Simulation summary

When one He atom captured by the Rh monovacancy in cubic RhAl (Pm-3m, no. 221) (He coordinated by 8 Al and 6 Rh, vacancy formation energy included, He referenced to He gas and removed Rh to elemental Rh) is calculated with RPBE on rescaled r²SCAN geometries (remark: not checked against measurements), the solution energy E_sol excluding zero-point energy is 3.37 eV and the solution energy E_sol with r²SCAN ZPE is 3.47 eV.

We ran r2SCAN on Ge on Zr's site in ZrSi2 (Cmcm) (rich limits set by the pure elements or spontaneous vacancies, ignoring other compounds) (remark: not checked against measurements) and found that its solution energy of Ge under Zr-rich conditions, relative to bulk Ge is 4.24 eV and its solution energy of Ge under Si-rich conditions, relative to bulk Ge is 2.66 eV.